compound & symmetry & case & method & remark & ΔE$_{sub}$ [eV] \\
\hline
W$_{3}$MoS$_{5}$Te$_{3}$ & Pm & As$_{S}$ (site 4 of 5), substitution level 1/10 & PBEsol & doubtful: it includes the strain energy of another functional's geometry & 1.90 \\